Calculations on ferroelectric orthorhombic (Pca2_1) Hf₀.₅Zr₀.₅O₂(111) sandwiched between short-circuited Rh(111) electrodes (6 cation planes thick, ordered alloy, fcc Rh strained to fit the film, abrupt single-domain model, polarization counted from cubic fluorite, with 1/2 O added and 1/2 H added for each outermost cation at its top interface, polarized away from the top interface, at the interface that the polarization points away from) with r2SCAN+rVV10 (remark: not checked against measurements) yield a number of contacts per unit area between film Zr and electrode Rh atoms of 2.2 per nm², a shortest Zr(film)–Rh(electrode) distance of 3.79 angstrom and an average length of interfacial contacts between Zr atoms of the film and Rh atoms of the electrode of 3.79 angstrom.